Simulation summary

HSE06 hybrid DFT gives the (10-10) surface of LaPdSbO6 in P-31c (ending in half a plane of La2O4 over PdSb, from the bulk band edges) an ionization energy of 7.06 eV.
DD-RSH-CAM gives a Cl_O center in LuYO2(O2) in No. 8 (at (0.59, 0, 0.78), Wyckoff 2a) a donor level (+1/0) above E_v of 3.20 eV, a donor level (+1/0) below E_c of 4.22 eV, an acceptor level (0/-1) above E_v of 3.85 eV and an acceptor level (0/-1) below E_c of 3.56 eV.
r2SCAN meta-GGA gives the (110) surface of Mo5As4 in I4/m (ending in As over Mo) a surface relaxation Δz of the outer As atoms (relative to the slab center, outward positive) of 0.09 angstrom.
HSE06 hybrid DFT predicts that interstitial Mn in diamond cubic Si in Fd-3m (remark: shallow levels aren't counted) has a most positive stable charge state of 2 e and a q_min (most negative stable charge) of 0 e.
DD-RSH-CAM gives an O_i center in Ba2Ga6O11 in No. 58 (remark: further charges may be stable) a transition level (0/-2) above E_v of 4.15 eV and a transition level (0/-2) below E_c of 2.12 eV.
r2SCAN meta-GGA gives a Ba2MgIn7(112) slab in No. 115 (outermost layer 2 In, subsurface Ba2MgIn3) a scalar surface stress ½ Tr f (positive if tensile) of 1.1 N/m.
r²SCAN+rVV10 with HSE06 band edges predicts that a S_i center in HgCdS2 in No. 33 has a N_unpaired (q = +2) of 0.00, a N_unpaired (q = +1) of 1 and a N_unpaired (q = 0) of 0.00.
r²SCAN with HSE06 band edges gives a Mn_Ga center in Ga2SiS in No. 122 an acceptor level (0/-1) above E_v of 1.07 eV and an acceptor level (0/-1) below E_c of 1.04 eV.